crystal & case & functional & remark & result \\
\hline
amorphous In-Ga-Zn-O (In:Ga:Zn = 1:4:1) & 12 In atoms, quenched, defect-free, sample ID 7 & DFT-r2SCAN & such values missed their lab check, which had only other elements; a learned potential made the glass & avg. ¹¹⁵In QCC magnitude (C_Q, all sites) 182 MHz; mean absolute ¹¹⁵In C_Q of the 6 InO5 sites 170 MHz; mean absolute ¹¹⁵In C_Q of the 6 InO6 sites 194 MHz \\
amorphous In-Ga-Zn-O (In:Ga:Zn = 2:3:1) & without defects & DFT-r2SCAN & such values missed their lab check, which had only other elements; a learned potential made the glass & ¹¹⁵In NMR quadrupolar coupling C_Q (mean absolute value, averaged over 8 melt-quench models) 204 MHz; smallest site-averaged ¹¹⁵In C_Q magnitude among 8 quenched models 191 MHz; ¹¹⁵In ⟨abs(C_Q)⟩ (max over 8 quenched cells) 220 MHz; 1σ of the mean absolute ¹¹⁵In C_Q over 8 quenched samples 11 MHz \\